Calculated properties

O-vacancy defect near the interface between Al2SiO5 and GaN(0001), amorphous Al2SiO5 on GaN(0001) (Ga face), interface no. 1, 0.8 Å from the interface into the Al2SiO5 / HISS (remark: one site in one model; the same calculation in HSE06 missed its lab check) / Fermi level position above the GaN VBM where the stable charge state changes between +1 and 0 3.28 eV
V_N–F complex near the SiO2/polar GaN interface, depth 1.3 Å in the GaN, Ga-polar (0001) face against SiO2, interface 1 / HSE (remark: one site in one model; a metastable level; this method missed its lab check) / Fermi level position above the GaN VBM where the stable charge state changes between +2 and +1 2.19 eV